compound & system & theory & remark & net potential-energy increase ΔE$_p$ after 249.3 fs [eV] & net potential-energy increase ΔE$_p$ after 375.3 fs [eV] \\
\hline
uncovered Mo(110) substrate & one impact of a neutral 25 eV Kr atom, θ = 0° from the surface normal, impact parameter b = 0.87 Å (Mo, top layer) and 0.84 Å (Mo, depth 2.1 Å), T$_{slab}$ = 0 K, depth = 0 at the topmost host atom, negative above & r2SCAN molecular dynamics & one trajectory, not a mean & 6.03 & 6.86 \\